tungsten(III) oxide (W$_{2}$O$_{3}$) [No. 167], (01$\bar{1}$2) face
functional: r²SCAN
workfunction: 3.62 eV

TlNiInI$_{6}$ [No. 2]
functional: r2SCAN+U
largest site-resolved magnetic moment: 1.52 μ_B
spontaneous magnetization: 0.00 T
ferromagnetic stabilization energy relative to the lowest competing magnetic order: -1 meV per magnetic atom